FeCo(010) surface (space group Cmmm, no. 65), thickness t = 4.0 Å by EAM (force field) => surface energy 1.80 J/m2
orthorhombic tridymite (SiO₂) (space group C222₁, no. 20), (110) surface, thickness t = 8.8 Å by DFT-PBE => surface energy 1.49 J/m2 [measured: SiO2 (amorphous): mean surface energy = 0.26 J/m² (296 K, total surface energy, anhydrous, heat of solution)]
WAl12 (space group Im-3), (001) surface, 7.5 Å film by PET-OMat-S (machine-learned potential) => surface energy 1.17 J/m2
Sn2SeTe (space group R-3m), (11-20) surface, 8.6 Å film by SevenNet-l3i5 (machine-learned potential) => surface energy 0.18 J/m2
CoMnV₂(110) surface (space group P4/mmm, no. 123), thickness t = 8.1 Å by DFT-PBEsol => surface energy 2.76 J/m2
IrTiO₄(100) surface (space group Cmmm, no. 65), thickness t = 12.8 Å by CHGNet 0.3.0 (machine-learned potential) => surface energy 0.70 J/m2
WC-type CrC(112̄0) surface, thickness t = 8.0 Å by MACE-MPA-0 (machine-learned potential) => surface energy 2.83 J/m2
PtZrGe₂(100) surface (space group Pmn2₁, no. 31), thickness t = 8.1 Å by DFT-PBEsol => surface energy 1.37 J/m2
Al2MnCu (space group P4/mmm), (110) surface, 4.0 Å film by PET-OMat-S (machine-learned potential) => surface energy 1.47 J/m2
InNi₂Sc₂(100) surface (space group P4/mbm, no. 127), thickness t = 10.6 Å by PET-OMat-S (machine-learned potential) => surface energy 1.38 J/m2
Ga5AsSb4 (space group Imm2), (100) surface, 6.5 Å film by DFT-PBE => surface energy 0.49 J/m2
Ge₃C(112̄0) surface (space group R3m, no. 160), thickness t = 3.7 Å by DFT-PBEsol (remark: doubtful: it includes the strain energy of another functional's geometry) => surface energy 0.56 J/m2
MoSi2-type AlAu₂(001) surface, thickness t = 8.8 Å by EAM (force field) => surface energy 1.40 J/m2
M'-TaYO₄(010) surface (space group P2/c, no. 13), thickness t = 16.3 Å by PW91 => surface energy 0.68 J/m2
Al2CO (space group R3m), (11-20) surface, 6.5 Å film by DFT-PBEsol => surface energy 1.47 J/m2
Si₂C(001) surface (space group Fd3̄m, no. 227), thickness t = 10.1 Å by DFT-PBE (remark: doubtful: it includes the strain energy of another functional's geometry) => surface energy 0.71 J/m2
WGeSi(110) surface (space group I4mm, no. 107), thickness t = 9.2 Å by DFT (LDA) (remark: doubtful: it includes the strain energy of another functional's geometry) => surface energy 2.31 J/m2
C38-type AlMnGe(100) surface, thickness t = 3.8 Å by DFT-PBEsol => surface energy 1.64 J/m2
monoclinic HfO₂(001) surface (space group P2₁/c, no. 14), thickness t = 10.5 Å by SevenNet-l3i5 (machine-learned potential) => surface energy 1.32 J/m2
CoIrGeSi(001) surface (space group P2₁, no. 4), thickness t = 9.6 Å by PET-OMat-S (machine-learned potential) => surface energy 1.26 J/m2
wurtzite ZnO(101̄0) surface, thickness t = 11.4 Å by DFT (LDA) (remark: doubtful: it includes the strain energy of another functional's geometry) => surface energy 1.06 J/m2
NbIrSi (space group Pnma), (001) surface, 3.6 Å film by DFT (r2SCAN) => surface energy 2.65 J/m2
Mo₃Nb₂(110) surface (space group I4/mmm, no. 139), thickness t = 4.5 Å by PET-MAD-S 1.6 (machine-learned potential) => surface energy 2.62 J/m2
In(001) surface (space group I4̄3d, no. 220), thickness t = 9.0 Å by DFT-PBEsol => surface energy 0.54 J/m2 [measured: In (I4/mmm): mean surface energy = 0.63 J/m² (generally measured just below the melting point)]